Computed values

Q: What does GGA-PBEsol give for GaBPSb (space group P3m1) (at 3 GPa) (remark: without LO-TO splitting)?
A: The top zone-centre optical mode is 691 cm^-1.

Q: What does GGA-PBEsol give for trigonal Pb2CdTe3 (space group P-3m1) (remark: without LO-TO splitting)?
A: The top zone-centre optical mode is 119 cm^-1.